rev-vdW-DF2 predicts that CpH adsorbed on Rh(211) has a shortest C–Rh bond length between adsorbate and surface of 2.15 angstrom and a r_max(C–C), adsorbate-internal bonds of 1.52 angstrom.